| formula | case | theory | remark | length of the new In-O bond in the product [Å] |
|---|---|---|---|---|
| dried amorphous SiO2, with strained, exposed Si and 1.4 free OH per nm² | reaction O-H* + InMe3 → O-InMe2* + CH4 (first ligand exchange), 1.45 nm² cell | r2SCAN+rVV10 | one patch of a glass that a learned potential made | 2.07 |